| Formula | Space group | System | Theory | Remark | Heat of solution of bulk molybdenum at the Al-rich limit [eV] | Heat of solution of bulk molybdenum at the Sc-rich limit [eV] |
|---|---|---|---|---|---|---|
| Al3Sc | Pm-3m | Mo on the Al site, rich limits set by the pure elements or spontaneous vacancies, ignoring other compounds | optB86b-vdW on r²SCAN geometries | not checked against measurements | 0.90 | 0.26 |